Calculated properties

Si2N• center near the Si₄O₅N₂/Si(001) interface, 4.6 Å into the amorphous Si4O5N2 from interface 2, total charge 0, reaction: N• + H2 → N-H + H
functional: r2SCAN+rVV10 + transition-state theory with a kT/h prefactor
remark: one path at one site in one model; not checked against measurements
log10 k_r (s⁻¹, ZPE-corrected, T = 125 °C): 5.8
log10 k_r (s⁻¹, ZPE-corrected, T = 400 °C): 8.9